DFT results

r2SCAN predicts that interstitial H in Cu2O (space group Pn-3m) (charge +1, Cs symmetry, atom: the defect's H, with 1 O as neighbours) (remark: the structure may be metastable in r2SCAN) has a d(H···O) to the closest acceptor that O–H points towards of 2.15 Å, an O···O distance to the nearest acceptor that the O–H bond points toward of 3.13 Å and a ∠O–H···O (nearest acceptor faced by O–H) of 173 deg.